DFT results

Compound & Space group & System & Theory & Remark & Result \\
\hline
ordered Rb0.5K0.5CuC2 & P-4m2, no. 115 & (1,1) superlattice & LDA & doubtful: it relaxed to a cell whose proportions differ from the given one's by over 8% & 193 nm extinction coefficient 0.665; polarization-averaged long-wavelength refractive index 2.070 \\
MgTe & Fm-3m, no. 225 & - & PBEsol & doubtful: two programs disagree under PBEsol & 193 nm extinction coefficient 2.713 \\